{"compound": "reaction SiCl2(a) → SiCl(a) + Cl(a) on RhSi(011) in the MnP structure with Si termination (axes b < a < c)", "method": "harmonic transition-state theory on optB88-vdW//rev-vdW-DF2", "remark": "the same calculation in rev-vdW-DF2 missed its lab check on barriers", "log10 of the forward rate constant in s⁻¹ (200 °C)": 9.7, "log10 of the forward rate constant in s⁻¹ (300 °C)": 10.3, "log10 of the forward rate constant in s⁻¹ (400 °C)": 10.7, "log10 of the backward rate constant in s⁻¹ (300 °C, per site at unit coverages)": 9.4, "log10 of the reaction probability per collision from the gas (300 °C)": 0.0}
{"compound": "dissociation of adsorbed CH3NH into adsorbed CH3N and H on Ru(0001)", "method": "harmonic transition-state theory on RPBE//rev-vdW-DF2", "log10 of the forward rate constant in s⁻¹ (200 °C)": 7.4, "log10 of the forward rate constant in s⁻¹ (300 °C)": 8.4, "log10 of the forward rate constant in s⁻¹ (400 °C)": 9.2, "log10 of the backward rate constant in s⁻¹ (300 °C, per site at unit coverages)": 0.5}
{"compound": "reaction CH3OH* + F* → CH3O* + HF* on the Mo(111) surface", "method": "harmonic transition-state theory on RPBE//rev-vdW-DF2", "remark": "a lower minimum lies just before the saddle", "log10 of the forward rate constant in s⁻¹ (200 °C, per site at unit coverages)": 5.7, "log10 of the forward rate constant in s⁻¹ (300 °C, per site at unit coverages)": 6.9, "log10 of the forward rate constant in s⁻¹ (400 °C, per site at unit coverages)": 7.7}
{"compound": "elementary step Mo(NH)(OH)* + H* → Mo(NH)* + H2O* on β-Mo2N(001) with mixed Mo/N termination", "method": "harmonic transition-state theory on rev-vdW-DF2", "remark": "this method missed its lab check on barriers; probably too high; only an estimate, as no saddle converged", "log10 of the forward rate constant in s⁻¹ (200 °C, per site at unit coverages)": -15.2, "log10 of the forward rate constant in s⁻¹ (300 °C, per site at unit coverages)": -9.7, "log10 of the forward rate constant in s⁻¹ (400 °C, per site at unit coverages)": -5.9}
{"compound": "the reaction CH2CH* → C2H2* + H* on Ir(111)", "method": "harmonic transition-state theory on optB88-vdW//rev-vdW-DF2", "remark": "the same calculation in rev-vdW-DF2 missed its lab check on barriers", "log10 of the forward rate constant in s⁻¹ (200 °C)": 9.5, "log10 of the forward rate constant in s⁻¹ (300 °C)": 10.2, "log10 of the forward rate constant in s⁻¹ (400 °C)": 10.6, "log10 of the backward rate constant in s⁻¹ (300 °C, per site at unit coverages)": 6.6}
{"compound": "elementary step Al(CH3CH(CH3)O)Cl* → CH3CH(CH3)O* + AlCl* on Al3Ti(110) (Al termination)", "method": "harmonic transition-state theory on rev-vdW-DF2", "remark": "this method missed its lab check on barriers; the saddle has no imaginary mode on a rigid slab", "log10 of the forward rate constant in s⁻¹ (200 °C)": 5.2, "log10 of the forward rate constant in s⁻¹ (300 °C)": 6.5, "log10 of the forward rate constant in s⁻¹ (400 °C)": 7.4, "log10 of the backward rate constant in s⁻¹ (300 °C, per site at unit coverages)": 10.6}
{"compound": "reaction Rh(C2H4)2(Cp)* → Rh(cyclo[CCHCHCHCH])(C2H4)2* + H* on Rh(211) precovered with 15.7 H per nm²", "system": "supercell area of 1.78 nm²", "method": "harmonic transition-state theory on rev-vdW-DF2", "remark": "this method missed its lab check on clean surfaces' barriers; may be too fast, as any rise to the separated fragments isn't counted", "log10 of the forward rate constant in s⁻¹ (200 °C)": 9.7, "log10 of the forward rate constant in s⁻¹ (300 °C)": 10.3, "log10 of the forward rate constant in s⁻¹ (400 °C)": 10.7}
{"compound": "the reaction SiI2OC(CH3)(CHC(CH3)(O))* → acac* + SiI2* on Si-terminated PtSi(011) (axes b < a < c)", "system": "acac: acetylacetonate", "method": "harmonic transition-state theory on rev-vdW-DF2", "remark": "this method missed its lab check on barriers; a much lower path may exist", "log10 of the forward rate constant in s⁻¹ (200 °C)": -2.8, "log10 of the forward rate constant in s⁻¹ (300 °C)": 0.2, "log10 of the forward rate constant in s⁻¹ (400 °C)": 2.3, "log10 of the backward rate constant in s⁻¹ (300 °C, per site at unit coverages)": 4.8}
{"compound": "formation of 2 OH* from H2O* and O* on the Al/Sc-terminated (111) facet of Al3Sc", "method": "harmonic transition-state theory on RPBE//rev-vdW-DF2", "log10 of the forward rate constant in s⁻¹ (200 °C, per site at unit coverages)": 6.9, "log10 of the forward rate constant in s⁻¹ (300 °C, per site at unit coverages)": 7.8, "log10 of the forward rate constant in s⁻¹ (400 °C, per site at unit coverages)": 8.5, "log10 of the backward rate constant in s⁻¹ (300 °C, per site at unit coverages)": 10.0}
{"compound": "CHCC(a) → CH(a) + C2(a) at the Al-terminated RuAl(100) surface", "method": "harmonic transition-state theory on RPBE//rev-vdW-DF2", "log10 of the forward rate constant in s⁻¹ (200 °C)": -9.3, "log10 of the forward rate constant in s⁻¹ (300 °C)": -5.4, "log10 of the forward rate constant in s⁻¹ (400 °C)": -2.6, "log10 of the backward rate constant in s⁻¹ (300 °C, per site at unit coverages)": 2.4}
{"compound": "the reaction Al(acac)Cl* → AlCl* + acac* on Al/Ir-terminated IrAl(110)", "system": "acac: acetylacetonate", "method": "harmonic transition-state theory on rev-vdW-DF2", "remark": "this method missed its lab check on barriers; DFT didn't follow the whole path", "log10 of the forward rate constant in s⁻¹ (200 °C)": -0.8, "log10 of the forward rate constant in s⁻¹ (300 °C)": 1.8, "log10 of the forward rate constant in s⁻¹ (400 °C)": 3.7, "log10 of the backward rate constant in s⁻¹ (300 °C, per site at unit coverages)": 8.4}
{"compound": "dissociation of adsorbed BCl2 into adsorbed BCl and Cl on W(110)", "method": "harmonic transition-state theory on optB88-vdW//rev-vdW-DF2", "remark": "the same calculation in rev-vdW-DF2 missed its lab check on barriers", "log10 of the forward rate constant in s⁻¹ (200 °C)": 12.6, "log10 of the forward rate constant in s⁻¹ (300 °C)": 12.7, "log10 of the forward rate constant in s⁻¹ (400 °C)": 12.7, "log10 of the backward rate constant in s⁻¹ (300 °C, per site at unit coverages)": 1.8}
{"compound": "CO2* → CO* + O* on the Al-terminated θ-CuAl2(001) surface", "method": "harmonic transition-state theory on rev-vdW-DF2", "remark": "this method missed its lab check on barriers; the surface itself rearranges; the saddle is mainly another motion than the bond's breaking", "log10 of the forward rate constant in s⁻¹ (200 °C)": 8.3, "log10 of the forward rate constant in s⁻¹ (300 °C)": 9.1, "log10 of the forward rate constant in s⁻¹ (400 °C)": 9.7, "log10 of the backward rate constant in s⁻¹ (300 °C, per site at unit coverages)": 2.3, "log10 of the reaction probability per collision from the gas (300 °C)": 0.0}
{"compound": "SiCl3F* → SiCl3* + F* on the Si-terminated tetragonal WSi2(112) surface", "method": "harmonic transition-state theory on rev-vdW-DF2", "remark": "this method missed its lab check on barriers; a lower path, on which other bonds change too, may exist; only an estimate, as no saddle converged", "log10 of the forward rate constant in s⁻¹ (200 °C)": 5.1, "log10 of the forward rate constant in s⁻¹ (300 °C)": 6.4, "log10 of the forward rate constant in s⁻¹ (400 °C)": 7.2, "log10 of the backward rate constant in s⁻¹ (300 °C, per site at unit coverages)": -4.7, "log10 of the reaction probability per collision from the gas (300 °C)": -6.6}
{"compound": "the reaction H2* + Br* → HBr* + H* on Si-terminated hexagonal MoSi2(10-11)", "method": "harmonic transition-state theory on r²SCAN+rVV10//rev-vdW-DF2", "remark": "the same calculation in rev-vdW-DF2 missed its lab check on barriers; the surface itself rearranges; DFT didn't follow the whole path", "log10 of the forward rate constant in s⁻¹ (200 °C, per site at unit coverages)": -2.7, "log10 of the forward rate constant in s⁻¹ (300 °C, per site at unit coverages)": -0.6, "log10 of the forward rate constant in s⁻¹ (400 °C, per site at unit coverages)": 1.0}
{"compound": "reaction Ir(acac)(CO)2* → Ir(CH3C(O)CHC(CH2)O)(CO)2* + H* on Si-terminated IrSi(011) (axes b < a < c)", "system": "acac: acetylacetonate", "method": "harmonic transition-state theory on r²SCAN+rVV10//rev-vdW-DF2", "remark": "the same calculation in rev-vdW-DF2 missed its lab check on barriers", "log10 of the forward rate constant in s⁻¹ (200 °C)": 9.6, "log10 of the forward rate constant in s⁻¹ (300 °C)": 10.0, "log10 of the forward rate constant in s⁻¹ (400 °C)": 10.2, "log10 of the reaction probability per collision from the gas (300 °C)": 0.0}
{"compound": "step in which adsorbed NH3 and adsorbed Br react to give adsorbed NH2 and adsorbed HBr on N/Ti-terminated TiN(100)", "method": "harmonic transition-state theory on rev-vdW-DF2", "remark": "this method missed its lab check on barriers; freeing the products takes more than this barrier; a lower minimum lies just before the saddle; no saddle was found on the path; a reactant or product has no intact minimum", "log10 of the forward rate constant in s⁻¹ (200 °C, per site at unit coverages)": -6.8, "log10 of the forward rate constant in s⁻¹ (300 °C, per site at unit coverages)": -3.1, "log10 of the forward rate constant in s⁻¹ (400 °C, per site at unit coverages)": -0.5}
{"compound": "the reaction CH3C(CH3)N* → CH3C(CH2)N* + H* on Co(0001)", "method": "harmonic transition-state theory on RPBE//rev-vdW-DF2", "log10 of the forward rate constant in s⁻¹ (200 °C)": 2.2, "log10 of the forward rate constant in s⁻¹ (300 °C)": 3.9, "log10 of the forward rate constant in s⁻¹ (400 °C)": 5.2, "log10 of the backward rate constant in s⁻¹ (300 °C, per site at unit coverages)": 5.8}
{"compound": "the reaction CHC* → CH* + C* on Ru/Si-terminated CsCl-type RuSi(110)", "method": "harmonic transition-state theory on RPBE//rev-vdW-DF2", "remark": "a much lower path may exist", "log10 of the forward rate constant in s⁻¹ (200 °C)": -5.6, "log10 of the forward rate constant in s⁻¹ (300 °C)": -2.5, "log10 of the forward rate constant in s⁻¹ (400 °C)": -0.2, "log10 of the backward rate constant in s⁻¹ (300 °C, per site at unit coverages)": 4.8}
{"compound": "surface decomposition of SiClN(CH3)2* to SiN(CH3)2* + Cl* on the Si termination of CoSi2(111)", "method": "harmonic transition-state theory on RPBE//rev-vdW-DF2", "remark": "no saddle was found on the path", "log10 of the forward rate constant in s⁻¹ (200 °C)": 10.3, "log10 of the forward rate constant in s⁻¹ (300 °C)": 11.2, "log10 of the forward rate constant in s⁻¹ (400 °C)": 11.8, "log10 of the backward rate constant in s⁻¹ (300 °C, per site at unit coverages)": 9.9}
{"compound": "*SiClI2 → *SiClI + *I on the Co/Si-terminated CoSi(100) facet", "method": "harmonic transition-state theory on optB88-vdW//rev-vdW-DF2", "remark": "the same calculation in rev-vdW-DF2 missed its lab check on barriers", "log10 of the forward rate constant in s⁻¹ (200 °C)": 10.5, "log10 of the forward rate constant in s⁻¹ (300 °C)": 10.9, "log10 of the forward rate constant in s⁻¹ (400 °C)": 11.1, "log10 of the backward rate constant in s⁻¹ (300 °C, per site at unit coverages)": 11.0}
{"compound": "COOH* → CO* + OH* on Ni/Si-terminated NiSi(111)", "method": "harmonic transition-state theory on optB88-vdW//rev-vdW-DF2", "remark": "the same calculation in rev-vdW-DF2 missed its lab check on barriers", "log10 of the forward rate constant in s⁻¹ (200 °C)": 8.0, "log10 of the forward rate constant in s⁻¹ (300 °C)": 9.0, "log10 of the forward rate constant in s⁻¹ (400 °C)": 9.7, "log10 of the backward rate constant in s⁻¹ (300 °C, per site at unit coverages)": 0.2}
{"compound": "TaCl2(ads) → TaCl(ads) + Cl(ads) on ε-TaN(10-11) (N termination)", "method": "harmonic transition-state theory on rev-vdW-DF2", "remark": "this method missed its lab check on barriers", "log10 of the forward rate constant in s⁻¹ (200 °C)": 10.4, "log10 of the forward rate constant in s⁻¹ (300 °C)": 10.8, "log10 of the forward rate constant in s⁻¹ (400 °C)": 11.1, "log10 of the backward rate constant in s⁻¹ (300 °C, per site at unit coverages)": 8.1}
{"compound": "Al(C2H5)2Cl* → Al(C2H5)Cl* + C2H5* on Al/Ni-terminated NiAl(110)", "method": "harmonic transition-state theory on RPBE//rev-vdW-DF2", "log10 of the forward rate constant in s⁻¹ (200 °C)": 8.0, "log10 of the forward rate constant in s⁻¹ (300 °C)": 8.7, "log10 of the forward rate constant in s⁻¹ (400 °C)": 9.2, "log10 of the backward rate constant in s⁻¹ (300 °C, per site at unit coverages)": 8.9, "log10 of the reaction probability per collision from the gas (300 °C)": -7.3}
{"compound": "the reaction TaCp(CO)4* → TaCp(CO)3* + CO* on Al-terminated Al3Ta(110)", "method": "harmonic transition-state theory on rev-vdW-DF2", "remark": "this method missed its lab check on barriers", "log10 of the forward rate constant in s⁻¹ (200 °C)": 8.8, "log10 of the forward rate constant in s⁻¹ (300 °C)": 9.3, "log10 of the forward rate constant in s⁻¹ (400 °C)": 9.6, "log10 of the backward rate constant in s⁻¹ (300 °C, per site at unit coverages)": -0.1, "log10 of the reaction probability per collision from the gas (300 °C)": -2.0}
{"compound": "decomposition of adsorbed NCCHO to adsorbed HCO and adsorbed CN on the Cu(111) surface", "method": "harmonic transition-state theory on optB88-vdW//rev-vdW-DF2", "remark": "the same calculation in rev-vdW-DF2 missed its lab check on barriers", "log10 of the forward rate constant in s⁻¹ (200 °C)": 5.0, "log10 of the forward rate constant in s⁻¹ (300 °C)": 6.4, "log10 of the forward rate constant in s⁻¹ (400 °C)": 7.4, "log10 of the backward rate constant in s⁻¹ (300 °C, per site at unit coverages)": 5.4, "log10 of the reaction probability per collision from the gas (300 °C)": -4.9}